crystal  symmetry  theory  result
AlSiTe₃  P3̄1m, #162  r2SCAN+rVV10  density 4.987 g/cc; mean nearest-neighbour distance 2.530 Å; a 6.863 Å; c-axis lattice parameter 7.149 Å; Al-site bond length averaged over the 6 nearest neighbours 2.839 Å
ordered In₀.₅GaAl₀.₅NAs  Pm, #6  r²SCAN  density 5.502 g/cc; mean nearest-neighbour distance 2.133 Å; a 6.392 Å; b 3.566 Å; c-axis lattice parameter 6.402 Å; conventional-cell β 108.3 degrees